DFT results

Cu2Pd5 (C2/m), applied [100]–[010] shear of +5.4% / PBE / mean distance to the nearest neighbour: 2.619 Å / shortest distance from Pd to its first shell of neighbours: 2.592 Å / longest distance from Pd to its first shell of neighbours: 2.870 Å
Al5CoW2 (P4/mmm), +1.5% axial strain along [100] at fixed cross-section / PBEsol / mean distance to the nearest neighbour: 2.662 Å / shortest distance from W to its first shell of neighbours: 2.662 Å / longest distance from W to its first shell of neighbours: 2.861 Å
CoTe2Zn (P3m1), +1.5% biaxial strain parallel to (11-20), zero out-of-plane strain / PBE / mean distance to the nearest neighbour: 2.600 Å / shortest distance from Zn to its first shell of neighbours: 2.661 Å / longest distance from Zn to its first shell of neighbours: 2.712 Å
Al2BeO4 (Pnma), applied [001]–[100] shear of +1.12% / PBE / mean distance to the nearest neighbour: 1.704 Å / shortest distance from O to its first shell of neighbours: 1.578 Å / longest distance from O to its first shell of neighbours: 1.913 Å
FePTe3, two-dimensional crystal, uniaxial strain of +4% in the sheet plane, transverse to the shortest primitive vector, no Poisson relaxation / LDA / mean distance to the nearest neighbour: 2.445 Å / height between the outermost atoms: 2.900 Å / shortest distance from P to its first shell of neighbours: 2.149 Å / longest distance from P to its first shell of neighbours: 2.149 Å
Pb2Ti2N3F3 (Pmmm), on the lattice of Pb2Zr2N3F3 / PBE / mean distance to the nearest neighbour: 2.260 Å / mean distance from the Ti site to its 6 nearest neighbours: 2.143 Å
GaSi2 (P-3m1), in the GaAl2 lattice / PBEsol / mean distance to the nearest neighbour: 2.687 Å / mean distance from the Si site to its 12 nearest neighbours: 2.827 Å
CoGeRuSi (P2_1), in the CoNiGeSi lattice / PBE / mean distance to the nearest neighbour: 2.332 Å / mean distance from the Ru site to its 13 nearest neighbours: 2.628 Å